Simulation summary

At the r²SCAN level, La<sub>3</sub>Gd<sub>5</sub>O<sub>12</sub>(1 0 1) surface [I2<sub>1</sub>2<sub>1</sub>2<sub>1</sub>, orthorhombic] (terminated by GdO over O and Gd<sub>2</sub>O<sub>2</sub>, from the bulk band edges) shows an electron affinity of 0.78 eV. According to r2SCAN+U, trirutile cobalt antimonate(0 0 1) surface (terminated by a half-occupied layer of CoO<sub>2</sub> over SbO<sub>2</sub>, from the bulk band edges) has an electron affinity of 5.38 eV. According to HSE, MgZn<sub>2</sub>Se<sub>3</sub>(0 1 0) surface [Cc, monoclinic] (terminated by Zn<sub>2</sub>Se<sub>2</sub> over MgZnSe<sub>2</sub>, from the bulk band edges) has an electron affinity of 3.80 eV. According to HSE, the (0 0 1) surface plane of germanium (Ge) [P4<sub>3</sub>2<sub>1</sub>2, tetragonal] (terminated by a half-occupied layer of Ge over Ge, Ge, Ge and Ge, from the bulk band edges) has an electron affinity of 4.09 eV. Experiment gives Ge (Fd-3m) an electron affinity of 4.13 eV (300 K).